DFT results

[r²SCAN] AlB2V5 [I4/mcm]: density = 5.45 g cm⁻³, cohesive energy = 5.41 eV per atom, density of states at the Fermi level = 0.47 per eV per atom
[r²SCAN] SrBiAs2 [C2/m]: density = 6.42 g cm⁻³, formation energy ΔE_cp relative to the most competing phases = 81 meV/atom, cohesive energy = 3.07 eV per atom, density of states at the Fermi level = 0.11 per eV per atom
[r²SCAN] Li2O4SiZn [C222_1]: density = 3.37 g cm⁻³, formation energy ΔE_cp relative to the most competing phases = 15 meV/atom, cohesive energy = 5.07 eV per atom
[r²SCAN+rVV10] Bi2SrZn [I4/mmm]: density = 8.10 g cm⁻³, formation energy ΔE_cp relative to the most competing phases = 17 meV/atom, cohesive energy = 2.72 eV per atom, density of states at the Fermi level = 0.16 per eV per atom
[r²SCAN] Ca2O6WZn [P2_1/c]: density = 6.07 g cm⁻³, formation energy ΔE_cp relative to the most competing phases = 11 meV/atom, cohesive energy = 5.77 eV per atom
[r²SCAN+rVV10] CaPdCl6 [R3]: density = 2.96 g cm⁻³, formation energy ΔE_cp relative to the most competing phases = -10 meV/atom, cohesive energy = 3.24 eV per atom
[r²SCAN] CsSn [P4_2/nmc]: density = 4.23 g cm⁻³, formation energy ΔE_cp relative to the most competing phases = 13 meV/atom, cohesive energy = 2.38 eV per atom
[GGA-PBE] BaLaRh [P-3m1]: density = 5.20 g cm⁻³, formation energy ΔE_cp relative to the most competing phases = 156 meV/atom, cohesive energy = 4.27 eV per atom, density of states at the Fermi level = 1.12 per eV per atom
[r²SCAN+rVV10] FO5RbSb2 [I4_1md]: density = 5.23 g cm⁻³, formation energy ΔE_cp relative to the most competing phases = -5 meV/atom, cohesive energy = 4.29 eV per atom
[r²SCAN] LaLu2Pt2 [P3m1]: density = 11.73 g cm⁻³, cohesive energy = 5.87 eV per atom, density of states at the Fermi level = 0.398 per eV per atom
[r²SCAN] CeTh3O8 [Cmmm]: density = 9.30 g cm⁻³, formation energy ΔE_cp relative to the most competing phases = 6 meV/atom, cohesive energy = 7.78 eV per atom
[r²SCAN+rVV10] CuNi4O5 [Cmcm]: density = 6.90 g cm⁻³, formation energy ΔE_cp relative to the most competing phases = 15 meV/atom, cohesive energy = 4.92 eV per atom
[GGA-PBE] ClFMg [Pnma]: density = 2.33 g cm⁻³, formation energy ΔE_cp relative to the most competing phases = 63 meV/atom, cohesive energy = 4.01 eV per atom
[r²SCAN+U] Ag3Co2F7 [C2/m]: density = 6.34 g cm⁻³, formation energy ΔE_cp relative to the most competing phases = 32 meV/atom
[r²SCAN+rVV10] GeMnNi6 [P4/mmm]: density = 9.05 g cm⁻³, cohesive energy = 4.84 eV per atom, density of states at the Fermi level = 0.549 per eV per atom
[r²SCAN] α2-AlTi3: density = 4.28 g cm⁻³, formation energy ΔE_cp relative to the most competing phases = -41 meV/atom, cohesive energy = 4.71 eV per atom, density of states at the Fermi level = 0.53 per eV per atom; vs observed: density = 4.2 g/cm³
[r²SCAN] Al2Ta [P6/mmm]: density = 8.11 g cm⁻³, cohesive energy = 5.22 eV per atom, density of states at the Fermi level = 0.69 per eV per atom
[r²SCAN+U] Li3Ni8O20Si4 [P-1]: density = 4.82 g cm⁻³, formation energy ΔE_cp relative to the most competing phases = 49 meV/atom, density of states at the Fermi level = 0.19 per eV per atom
[r²SCAN] O4RhV [I4_1md]: density = 5.96 g cm⁻³, cohesive energy = 5.41 eV per atom
[r²SCAN] C15 Ir2Th: density = 18.11 g cm⁻³, formation energy ΔE_cp relative to the most competing phases = 7 meV/atom, cohesive energy = 7.59 eV per atom, density of states at the Fermi level = 1.04 per eV per atom
[r²SCAN+U] Cl4CsMo [Amm2]: density = 3.14 g cm⁻³, formation energy ΔE_cp relative to the most competing phases = 121 meV/atom
[r²SCAN] CdO7S2 [P-1]: density = 3.24 g cm⁻³, formation energy ΔE_cp relative to the most competing phases = 9 meV/atom, cohesive energy = 4.09 eV per atom
[GGA-PBE] BeN2Zr [P2_1/c]: density = 4.57 g cm⁻³, cohesive energy = 6.36 eV per atom
[GGA-PBE] B6Tb2Ti [P6/mmm]: density = 7.29 g cm⁻³, density of states at the Fermi level = 0.33 per eV per atom
[r²SCAN+rVV10] Cu3Mn2O6 [C2/m]: density = 5.92 g cm⁻³, formation energy ΔE_cp relative to the most competing phases = 95 meV/atom, cohesive energy = 4.64 eV per atom, density of states at the Fermi level = 0.23 per eV per atom
[r²SCAN+U] CoLiO2 [I-42d]: density = 3.78 g cm⁻³, formation energy ΔE_cp relative to the most competing phases = 162 meV/atom; vs observed: CoLiO2 (α-NaFeO2 type, R-3m): density = 5.1 g/cm³ (theoretical (X-ray) density)
[r²SCAN+D4] C5H2N2Cl6 [C2]: density = 1.94 g cm⁻³, formation energy ΔE_cp relative to the most competing phases = 138 meV/atom
[r²SCAN] double perovskite Ca2FeO6Os: density = 6.18 g cm⁻³, formation energy ΔE_cp relative to the most competing phases = -38 meV/atom, cohesive energy = 5.64 eV per atom
[r²SCAN] CrH4V [R-3m]: density = 4.49 g cm⁻³, formation energy ΔE_cp relative to the most competing phases = -22 meV/atom, cohesive energy = 3.08 eV per atom, density of states at the Fermi level = 0.25 per eV per atom
[r²SCAN+U] natrochalcite-type H3NaNi2O10S2: density = 3.46 g cm⁻³, formation energy ΔE_cp relative to the most competing phases = -8 meV/atom
[r²SCAN+rVV10] Hf3Ge2SiTe3 [Pmmn]: density = 8.96 g cm⁻³, formation energy ΔE_cp relative to the most competing phases = 2 meV/atom, cohesive energy = 5.29 eV per atom, density of states at the Fermi level = 0.20 per eV per atom
[r²SCAN] KNaS [Pnma]: density = 2.09 g cm⁻³, formation energy ΔE_cp relative to the most competing phases = -27 meV/atom, cohesive energy = 2.92 eV per atom